Calculated properties

formula & space group & theory & minimum direct gap minus fundamental gap from HSE06 with spin-orbit coupling [eV] & HSE06 band gap reduction due to spin-orbit coupling [eV] \\
\hline
Cs$_2$SnZn & Cmcm & HSE06 with spin-orbit coupling & 0.00 & 0.00 \\